r2SCAN meta-GGA gives AgTiB in P-3m1 a formation energy of -0.52 eV/atom.

r2SCAN meta-GGA predicts that PrPt6B2 in P6/mmm has a formation energy of -0.68 eV/atom.

r2SCAN meta-GGA predicts that Na3Dy4CuPd24O32 in Imm2 has a formation energy of -1.23 eV/atom.

r2SCAN meta-GGA gives Ga3Fe4Ag5Se12 in P1 a formation energy of -0.42 eV/atom.

r2SCAN meta-GGA predicts that SnInPd in Cmce has a formation energy of -0.42 eV/atom.

r2SCAN+rVV10 predicts that ZnIr2NaGe2 in P4/nmm has a formation energy of -0.32 eV/atom.

r2SCAN meta-GGA predicts that Ru2FeTa in Fm-3m has a formation energy of -0.31 eV/atom.

r2SCAN+rVV10 gives Rb2Mg17Te18 in P-4m2 a formation energy of -1.04 eV/atom.

r2SCAN meta-GGA gives Ga2Zn3IrNi6 in P1 a formation energy of -0.28 eV/atom.

r2SCAN+rVV10 predicts that BiOS in I4/mmm has a formation energy of -0.92 eV/atom.

r2SCAN meta-GGA gives L10 TiGa in P4/mmm a formation energy of -0.53 eV/atom.

r2SCAN+rVV10 gives K2NiF4-type MgK2F4 a formation energy of -3.44 eV/atom.